Computed values

α-cristobalite SiO2(101) with 2.4 OSiMe3 and 2.4 OH per nm², C atom (in C4H12N2Sn, which has no bond to the surface; bonded to 3 H and N; one of 4 alike) of reacted Sn(NMe2)4 (split into C4H12N2Sn (with no bond to the surface), C2H6N (on Si) and C3H9N (with CH3 from the slab, with no bond to the surface)), coverage 0.61 per nm²; HSE06 ΔSCF on r2SCAN+rVV10 geometries (remark: not checked against measurements; one of several forms of this termination; other products may be lower); C 1s CLS w.r.t. C coordinated to 3 H and 1 N in a free Sn(NMe2)4 molecule: -1.08 eV
reduced-density amorphous InGaZnO4 (ρ = 5.24 g cm⁻³), O atom (bonded to 2 Ga and 1 Zn; 3.39 Å from the defect) at interstitial H (charge +1; as a hydroxyl; nearest metals Ga at 2.4 Å, Ga at 2.5 Å, Zn at 2.9 Å, Zn at 3.1 Å and Ga at 3.2 Å); r²SCAN (remark: not checked against measurements; a learned potential made the glass; without the cell's charged background, about 0.2 eV higher per unit of positive charge; with the core hole its sign may differ); O 1s binding energy shift in the initial-state approximation, relative to the O mean in the pristine film: 0.07 eV; O 1s binding energy shift in the initial-state approximation, relative to the same atom without the defect: 0.09 eV
an adlayer of atomic C on Ru(0001), 1.02 nm² cell; rev-vdW-DF2; E_f per adsorbate at 13.8 nm⁻² (average, referenced to CH4(g) and H2(g)): 2.42 eV; E_f per adsorbate at 15.7 nm⁻² (average, referenced to CH4(g) and H2(g)): 2.65 eV
clean Mo(110) surface, bis(tert-butylimido)bis(dimethylamido)molybdenum adsorbed on a full inhibitor layer of 3-hexyne (bound by hexyne → C6H9* + ½ H2; 3.3 per nm²), 1.54 nm² cell; transition-state theory on optB88-vdW//r2SCAN+rVV10 (remark: not checked against measurements; its electronic state is in doubt; with estimated vibrations); log10(k_des/s⁻¹) for molecular desorption at 150 °C: 9.2; log10(k_des/s⁻¹) for molecular desorption at 250 °C: 11.3; log10(k_des/s⁻¹) for molecular desorption at 350 °C: 12.6
Si(111) surface whose outermost atoms are each bonded to one terminal H, ordered monolayer of the alkyne C8H6 (Si-H* + R-C≡CH → Si-CH=CHR*, R = phenyl), 3.91 molecules per nm², 2 per cell; rev-vdW-DF2 (remark: this kind of calculation missed its lab check; such changes were mostly too negative); WF shift vs. uncoated substrate (flat-band vacuum-level step): -0.93 eV
amorphous HfO2 with 6.7 OH per nm², acetylacetone (enol) adsorbed, 1.19 nm² cell; r2SCAN+rVV10 (remark: one patch of a glass that a learned potential made); change in the surface-normal dipole moment per cell on adsorption, positive if its positive end is on the vacuum side: 0.30 e Å; adsorption-energy ZPE correction: 0.06 eV; adsorption entropy ΔS_ads at 250 °C and 1 bar, harmonic approximation: -189 J/(mol K)
aqueous cleavage of the Si-O bond of Si(OH)3-OSi(OH)3 (a cluster model of SiO2) by water (helped by NH4⁺), 3 further explicit waters, etchant at 1 mol/L, an alternative to the lowest path found, associative path; r2SCAN-D4/SMD//B3LYP-D4 (remark: this method missed its lab check); Gibbs free energy barrier at 25 °C (largest rise from the reactants or any preceding minimum): 77.0 kJ/mol